Calculated properties

tetragonal titanium trialuminide in I4/mmm, Pt diffusion via vacancies, on the Al sublattice, in a pair with one Al vacancy; PBEsol on r2SCAN geometries (remark: not checked against measurements; the host rearranges differently round the pair and the lone vacancy); binding energy of the solute–vacancy pair (positive values mean binding): 0.44 eV
reaction Ti(N(CH3)2)* → Ti(CH3NCH2)* + H* on Al-terminated γ-TiAl(110); optB88-vdW//rev-vdW-DF2 (remark: this method puts whole depositions too far uphill); reaction energy with each species adsorbed separately: -0.33 eV
freestanding (010)-oriented brookite (Pbca) TiO₂ film 2 cation layers thick, 9.2 x 5.4 x 5.1 Å reference cell for hkl, uncovered surfaces; r2SCAN on r2SCAN+rVV10 geometries (remark: not checked against measurements; the film left that phase as it relaxed, and what it became depends on the search; these methods wrongly put other TiO2 phases below rutile); total energy referenced to the bulk rutile structure (space group P42/mnm): 643.3 meV per cation
M-phase (P21/c) ZrO₂ (001) film with 6 layers of metal ions and vacuum on both sides, with 1 adsorbed HCl per face in a 27 Å² surface unit cell; r2SCAN+rVV10 (remark: not checked against measurements); surface energy σ (mean of both faces, relative to the crystal and free HCl at 0 K): 0.55 J/m²; excess energy over the bulk monoclinic (P21/c) polymorph and free HCl molecules at 0 K: 152.4 meV per cation; average adsorption energy E_ads per HCl molecule, referenced to the clean slab (negative if favourable): -2.144 eV
CH₂OH* → CH₂* + OH* on Al/Sc-terminated Al₃Sc(111); rev-vdW-DF2; length of the breaking C-O bond in the transition state: 1.90 Å; ν‡ (magnitude of the imaginary frequency, fixed slab): 429 cm-1; q_ads(TS), net Bader charge: -1.27 e; zero-point vibrational energy correction to the forward reaction barrier: -0.09 eV
(112̄0) 180° domain wall in wurtzite Zn₀.₇₅₀Cd₀.₂₅₀O, armchair inversion domain boundary, single random configuration of 240 sites; LDA on r2SCAN+rVV10 geometries (remark: not checked against measurements); domain wall energy per unit area: 190 mJ/m²; mean E_b for domain wall motion by one step, wall kept flat: 128 mJ/m²
uncharged aqueous species [Sn(NO₃)(OH)₃(H₂O)₂], octahedral, singlet, ligand bound by 1 O; ligand, in any protonation state: nitrate; ωB97M-V/SMD//B3LYP-D4 with 12 explicit outer waters; total IAO charge on the outer water molecules: 0.09 e
gas-phase reaction SiH3(OSiMe3) → SiH3 + OSiMe3; a collision-limit estimate on ωB97M(2)//PBE0-D3(BJ) (remark: not checked against measurements); log10 of an upper bound on the high-pressure rate constant in s⁻¹ at 200 °C: -41.0; log10 of an upper bound on the high-pressure rate constant in s⁻¹ at 300 °C: -30.5; log10 of an upper bound on the high-pressure rate constant in s⁻¹ at 400 °C: -23.2
PI⁻ + I dissociation channel of electron attachment to an isolated PI₂ molecule; CCSD(T)//ωB97X-D3(BJ) (remark: not checked against measurements); reaction threshold energy from thermochemistry at 0 K: 0.48 eV
amorphous Al2O3 with 7.2 OH per nm², Mo(CO)6 adsorbed on a full inhibitor layer of ethanol (bound by EtOH + OH* → C2H5O* + H2O; 5.4 per nm²), 1.11 nm² cell, gas at 10 Pa; transition-state theory on rev-vdW-DF2//r2SCAN+rVV10 (remark: not checked against measurements; one patch of a glass that a learned potential made; the slab has a lower form; with estimated vibrations); log10 of the fractional coverage of physisorbed or chemisorbed intact molecules in equilibrium with the gas at 250 °C, not counting reactions: -8.8
wurtzite GaN with Mg on 2.08% of the cation sites and O on 2.08% of the anion sites, stress-free, one quasi-random Ga47MgN47O cell, single domain; DFT-HSE06 (remark: not checked against measurements); e33: 0.79 C m⁻²; e31: -0.43 C m⁻²; e15: -0.30 C m⁻²; effective thin-film piezoelectric coefficient e31,f: -0.62 C m⁻²
an extra Sb atom in porous organosilicate glass (SiCOH) with two methyl groups to three Si, charge -1, Fermi level at mid-gap, mean over cells' lowest sites; DFT-r2SCAN (remark: not checked against measurements; the glass is a bond-switching model); E_sol (ref. bulk Sb): 3.64 eV; solution energy relative to a free antimony atom: 1.10 eV
a-Si₃N₄ with 4.3 F/nm² and 4.3 NH/nm², inhibitor layer of (dimethylamino)trimethylsilane (bound by SiMe3(NMe2) → SiC3H9* + C2H6N*, opening a bond of the surface), cell footprint 1.16 nm²; ωB97M-V//r2SCAN+rVV10 (remark: r2SCAN+rVV10 missed its lab check on layers' densities and losses; another form might fill its gaps; one patch of a glass that a learned potential made; the slab has a lower form; this layer may not form); coverage at saturation, defined by site exhaustion or by further molecules gaining over 0.6 eV less than the first: 0.9 molecules per nm²
gaseous OsS⁺, sextet, cation of: osmium monosulfide; ωB97X-D3(BJ) (remark: a ground state's spin is unsure); Hirshfeld partial charge on osmium: 0.85 e; Hirshfeld partial charge on sulfur: 0.15 e; Hirshfeld spin population on the Os atom: 3.85; Hirshfeld spin population on the S atom: 1.15
H₃PO₄-aided reaction of Si(NHSiH₃)₂F-NHSiH₃ (SiN cluster model) with liquid water to break the Si-N bond, 3 additional explicit H₂O, etchant at 1 mol L⁻¹, associative reaction path; r2SCAN-D4/SMD//B3LYP-D4 (remark: this method missed its lab check); G_rel (TS4, Si-O formation, 25 °C, zero at separated reactants): 32.8 kJ/mol; Gibbs free energy of the fourth intermediate (adduct) relative to the separated reactants at 25 °C: 4.9 kJ/mol; TS5 Gibbs free energy w.r.t. reactants at infinite separation (H transfer, 25 °C): 0.7 kJ/mol; Gibbs energy change from the separated reactants to the fifth intermediate (adduct) at 25 °C: -8.0 kJ/mol; Gibbs energy of the sixth transition state relative to the separated reactants (Si-O breaks and H transfer, 25 °C): 27.8 kJ/mol; INT6 adduct free energy at 25 °C referenced to infinitely separated reactants: 8.1 kJ/mol
cubic ruthenium monosilicide in Pm3̄m, neutral Si vacancy, reference state for the removed atom: pure Si; r2SCAN+rVV10 on rescaled r2SCAN geometries (remark: not checked against measurements); formation energy E_f: 0.39 eV
nitrogen-on-oxygen substitutional defect in InGaZnO₄ (amorphous, 270 K/ps cooling), O site with Zn–O = 1.93 Å and In–O = 2.06, 2.13 Å before defect formation; DFT-r2SCAN (remark: a learned potential made the glass; not checked against measurements, and a related check on crystals missed; the RPA puts such levels lower in energy; one site in one model; includes a lasting rearrangement of the glass); charge-state transition level (-/+) under the CBM: 0.25 eV
short-circuited CoSi₂(110)/wurtzite AlN(0001)/CoSi₂(110) capacitor, 8 cation planes thick, fluorite-type CoSi2 strained to fit the film, abrupt single-domain model, planes counted from the interface that the polarization points away from; r2SCAN+rVV10 (remark: not checked against measurements); out-of-plane polar shift between the cation and anion sublattices at cation layer 1: 0.59 Å; out-of-plane polar shift between the cation and anion sublattices at cation layer 2: 0.60 Å; out-of-plane polar shift between the cation and anion sublattices at cation layer 3: 0.61 Å; out-of-plane polar shift between the cation and anion sublattices at cation layer 4: 0.60 Å; out-of-plane polar shift between the cation and anion sublattices at cation layer 5: 0.60 Å; out-of-plane polar shift between the cation and anion sublattices at cation layer 6: 0.61 Å
Zn+W co-substituted AlN in the zinc blende structure (cation site fractions: Zn 25%, W 8.33%), relaxed lattice parameters and positions (zero stress), one Al₃₂Zn₁₂W₄N₄₈ SQS, no configurational averaging; HSE06 on r2SCAN+rVV10 geometries (remark: not checked against measurements); valence band top measured from that of the wurtzite phase, using anion alignment: -0.38 eV; ΔCBM vs. wurtzite, anion alignment: 0.52 eV
the reaction (Cp)* + O* → cyclo[CCHCHCHCH]* + OH* on Rh(111); rev-vdW-DF2 (remark: not checked against measurements); reaction energy with each species adsorbed separately: 0.98 eV
isolated neutral Te–Hf diatomic system, best candidate found for the electronic ground state; scalar-relativistic r2SCAN; HOMO level at 0.9 Å separation: -4.54 eV; HOMO level at 1 Å separation: -3.72 eV; HOMO level at 1.1 Å separation: -4.35 eV; HOMO level at 1.2 Å separation: -4.12 eV; HOMO level at 1.3 Å separation: -4.14 eV; HOMO level at 1.4 Å separation: -4.24 eV
the reaction AlH(CH3)Cl* → AlHCl* + CH3* on Al/Ir-terminated IrAl(110); harmonic transition-state theory on rev-vdW-DF2 (remark: this method missed its lab check on barriers; a bond is so stretched that an adsorbate may be little more than its pieces); base-10 logarithm of the forward reaction rate constant in s⁻¹ at 200 °C: 4.1; base-10 logarithm of the forward reaction rate constant in s⁻¹ at 300 °C: 5.5; base-10 logarithm of the forward reaction rate constant in s⁻¹ at 400 °C: 6.5; 300 °C reverse rate constant per site at unit coverages, log10(k/s⁻¹): 5.6
w-Al₀.₈₃Sc₀.₁₇N:La with La at 12.5% of cation sites, cell and ions relaxed to zero stress, one Al₃₄Sc₈La₆N₄₈ SQS cell, single ferroelectric domain; DFT-r2SCAN (remark: the same calculation in r2SCAN+rVV10 missed its lab check); piezoelectric coefficient d33: 13.9 pm/V; piezoelectric coefficient d31: -5.6 pm/V; piezoelectric coefficient d15: -5.8 pm/V; substrate-clamped piezoelectric response d33,f along c: 8.57 pm/V
gas-phase dissociative ionization e⁻ + GeMe3(Me-amd) → GeMe3⁺ + Me-amd + 2 e⁻, Me-amd: N,N'-dimethylacetamidinato; B2GP-PLYP-D3(BJ)//ωB97X-D3(BJ) (remark: not checked against measurements); reaction threshold energy from thermochemistry at 0 K: 9.80 eV